Simulation summary

crystal, space group, method, result
Na4Au2CSe, Amm2, GGA-PBEsol, formation energy -0.08 eV/atom
In3GaPSb3, Pmm2, GGA-PBEsol, shear modulus (Hill average) 24.52 GPa; Young's modulus (Hill average) 63.15 GPa